Calculated properties

We ran r2SCAN+rVV10 on Ba4Nd4Cd4OF [I-4] (remark: 4f moments left out; the magnetic order is undecided) and found that its magnetic moment is 0.13 μB/atom.
When hydrogen at an interstitial site in Ba3V2O8 [R-3m] is calculated with the study of a defect in HSE06 (with r2SCAN's lattice and size correction), the defect's donor level by HSE06, below the conduction-band bottom is 1.81 eV, the defect's acceptor level by HSE06, above the valence-band top is 4.88 eV, the defect's deepest level by HSE06, from the nearer band edge is 1.81 eV and the formation energy of interstitial H⁺ at the valence-band top, from H2 gas, by HSE06 is -2.41 eV.
We ran DFT (r2SCAN) on the (010) Zn2I2BrCl surface [Cmc2_1] and found that its surface energy is 0.02 J/m2.
We ran DFT (r2SCAN) on a neutral lanthanum vacancy in La4N2S3 [Pnnm] and found that its change of the net moment by a vacancy is 1 μB.
When Cs2Ni5Co2O6(AsO4)2 [P-1] is calculated with r2SCAN+U+rVV10, the volume is 13.1 Å³/atom.
When the (001) surface of BaNi2P4 [Cccm] (no spin) is calculated with DFT (PBEsol), the work function is 2.96 eV.
When CdSnSe2 [Pnma] is calculated with DD-r2SCANH with spin-orbit coupling, the excess of the least direct gap over the band gap by DD-r2SCANH is 0.03 eV.
When Cu2TiO3 [C2/m] is calculated with r2SCAN+U, the shear modulus is 26 GPa and the Young's modulus is 74 GPa.
When Na12(CN2)5 [C2/m] is calculated with hybrid DFT (HSE06), the theoretical band gap is 0.00 eV.
We ran DFT (r2SCAN) on the (131) surface of CrNiB3 [Cmcm] and found that its work function is 5.02 eV.
We ran hybrid DFT (HSE06) on Bi4Si3Se12 [I-43d] and found that its theoretical band gap is 1.80 eV.
When Ca3TeO6 [P-31c] is calculated with DFT (r2SCAN), the magnetic moment is 0.00 μB/atom.
We ran DFT (r2SCAN) on hydrogen at an interstitial site in Hf3Pd3Sb4 [I-43d] and found that its binding energy of one added H atom is -1.21 eV, its volume that one added H atom takes up is 4.8 Å³ and its change of the cell's net moment with one H atom added is 0.00 μB.
When the (100) surface of PdP4F12 [I-43m] is calculated with r2SCAN+rVV10, the surface energy is 0.12 J/m2.
We ran DFT (r2SCAN) on Ti30N31 [P3m1] and found that its volume is 9.5 Å³/atom.
We ran r2SCAN+rVV10 on Ta8InTe [P4/nmm] and found that its volume is 19.9 Å³/atom.
When GaSbS3 [Cmc2_1] is calculated with rev-vdW-DF2, the density is 3.92 g/cm³ and the energy above competing phases is 34 meV/atom.
We ran hybrid DFT (HSE06) on KHfO(AsO4) [Pna2_1] and found that its theoretical least direct gap is 5.67 eV and its theoretical band gap with spin-orbit coupling is 5.67 eV.
We ran DFT (r2SCAN) on the (113) surface of IrPt8Zn2Al [P4/mmm] and found that its work function is 5.17 eV.
We ran DFT (r2SCAN) on the (010) Fe2O3 surface [Cmcm] and found that its surface energy is 0.68 J/m2. As measured, Fe2O3 (R-3c) has a mean surface energy of 1.357 J/m².
We ran r2SCAN+rVV10 on Rb13Ag2P5 [P6_3/mmc] and found that its formation energy is -0.35 eV/atom.
We ran vdW-DF3-opt2 on CsCu2Sb [P4212] and found that its formation energy is -0.19 eV/atom.
When Cs3K(TeO3)2 [P321] is calculated with r2SCAN+rVV10, the electron effective mass is 1.85 m_e.
When the (11-1) La4O4NF surface [P2/m] is calculated with DFT (r2SCAN), the semilocal ionisation energy is 3.59 eV and the semilocal electron affinity is 1.25 eV.